Calculated properties

Formula, Space group, Case, Functional, Remark, Energy of substitution [eV]
Sn6Ge5Si, P3m1, "Ga substituting for Sn (site 4 of 6), 1 in 24", BEEF-vdW, doubtful: it includes the strain energy of another functional's geometry, -0.29
Zr₆SiSb₂, P31m, "Ta atom occupying a Zr lattice site (12-fold site), substitution level 1/18", HSE06, -, 0.95
cubic WO₃, -, "Ag atom occupying a W lattice site, substitution level 1/8", PET-MAD-S 1.6 (machine-learned potential), -, 14.07
Sr₄Ti₄O₁₁, Pmm2, "N atom occupying an O lattice site (site 1 of 5), substitution level 1/22", HSE06, doubtful: it includes the strain energy of another functional's geometry, 2.98
Nb₃S₄, P6₃/m, "vanadium atom occupying a Nb lattice site, substitution level 1/12", HSE06, -, 0.41
YPd₆Ga₄, P-6m2, "Hg atom occupying a Ga lattice site (9-fold site), substitution level 1/12", vdW-DF3-opt1, doubtful: it includes the strain energy of another functional's geometry, 2.00
InGa₃Al₂As₆, C2, "Tl atom occupying a Ga lattice site (site 1 of 2), substitution level 1/12", PBEsol, -, 1.05
LiSrBi, Pnma, "Na atom occupying a Sr lattice site, substitution level 1/8", PET-OMat-S+D3(BJ) (machine-learned potential), -, 1.26
SnGe2Te3, Cm, "C substituting for Ge (site 4 of 4), 1 in 12", r2SCAN+rVV10+SOC, doubtful: it includes the strain energy of another functional's geometry, 4.12
Al₄PAs₃, I-42m, "Sb atom occupying a P lattice site, substitution level 1/5", vdW-DF3-opt2, -, 1.16
beta-PbO₂, P4₂/mnm, "Fe atom occupying a Pb lattice site, substitution level 1/8", PBEsol, -, -0.10
WSi₇C₈, Pm, "N atom occupying a C lattice site (site 2 of 8), substitution level 1/16", OFR2, doubtful: it includes the strain energy of another functional's geometry, -0.49
YNi₃Zn₂, Cmmm, "La atom occupying an Y lattice site, substitution level 1/6", r2SCAN+SOC, -, 0.36
Mo₃B₂, P4/mbm, "Cu atom occupying a Mo lattice site (12-fold site), substitution level 1/18", PET-MAD-S 1.6 (machine-learned potential), -, 0.28
La₂Ir₅Ni₅, Pmmm, "Pt atom occupying an Ir lattice site (next to 4 Ir and 4 Ni), substitution level 1/10", PET-OMat-S (machine-learned potential), -, -0.41
Ca₃N, P6₃/mcm, "O atom occupying a N lattice site, substitution level 1/6", MACE-MPA-0 (machine-learned potential), -, -3.57
WCrMn₄, F-43m, "Re atom occupying a W lattice site, substitution level 1/4", PBEsol, -, -0.25
In₅Al₃As₈, Cm, "Zn atom occupying an Al lattice site (site 2 of 3), substitution level 1/6", r²SCAN, -, 1.20
ferroelectric LiNbO3, R3c, "Pd substituting for Li, 1 in 14", PET-OMat-S (machine-learned potential), -, 4.71
MgCd₂S₃, P3m1, "N atom occupying a S lattice site (site 1 of 6), substitution level 1/18", SevenNet-0 (machine-learned potential), -, 2.77
4H-SiC, P6₃mc, "Pb atom occupying a Si lattice site (site 1 of 2), substitution level 1/36", r²SCAN, doubtful, 5.04
Rh₂CuGe, Fm-3m, "Ir atom occupying a Rh lattice site, substitution level 1/16", PBEsol, -, 0.61
TaIrCu4, F-43m, "Ag substituting for Cu, 1 in 16", MACE-MPA-0 (machine-learned potential), -, 1.33
Co₂MoSi₃, R3m, "Sb atom occupying a Si lattice site (site 1 of 3), substitution level 1/12", HSE06, doubtful: it includes the strain energy of another functional's geometry, 1.96